Simulation summary

Task: estimate the HSE06 + one-dimensional multiphonon theory result for sulfur at the oxygen position (S_O) in monoclinic HfO2 (on the O site with 3 Hf neighbours at a mean 2.08 Å, net spin 1 μB at charge +1 and 0 μB at charge 0) (remark: it has rearranged away from the named sites; one charge is never the lowest (negative U); the host also self-traps holes; depends on where the coupling is taken; such values missed their lab check badly, and real capture can be far faster).
Answer: direct multiphonon capture cross-section at 300 K (hole capture at charge 0) 1e-15 cm², direct multiphonon capture cross-section at 150 K (hole capture at charge 0) 1e-15 cm², direct multiphonon capture cross-section at 450 K (hole capture at charge 0) 1.2e-15 cm², direct multiphonon capture coefficient at 300 K (hole capture at charge 0) 6.8e-09 cm³/s and activation energy of the capture cross-section near 300 K (hole capture at charge 0) 0.01 eV